At the optB86b-vdW level, ordered Sn₀.₁Ge₀.₃Si₀.₆ in I4̄m2 (remark: doubtful: it includes the strain energy of another functional's geometry) shows a ΔHf of 0.1 eV atom⁻¹.
At the DFT (PBEsol) level, ordered Mg₀.₅Zn₀.₅Se in P3m1 shows a ΔHf of -0.9 eV atom⁻¹.
According to DFT (PBEsol), CuAgB₂S₄ in I4̄ has a ΔHf of -0.3 eV atom⁻¹.
At the GAM level, Cu2HgSiSeS3 in Cm shows a ΔHf of -0.2 eV atom⁻¹.
According to DFT (PBEsol), Ba₃GeO₅ in P4̄3m has a ΔHf of -2.6 eV atom⁻¹.
At the HSE06 hybrid DFT level, Y₆Si₃Te₂S in C2/m shows a ΔHf of -1.3 eV atom⁻¹.
According to PET-MAD-S 1.6 (machine-learned potential), ordered SrGaAlTe₂.₅S₁.₅ in P1 has a ΔHf of -1.1 eV atom⁻¹.
According to PET-OMat-S (machine-learned potential), TiPt₂Se₃Te₃ in P3m1 (remark: doubtful: it includes the strain energy of another functional's geometry) has a ΔHf of -0.5 eV atom⁻¹.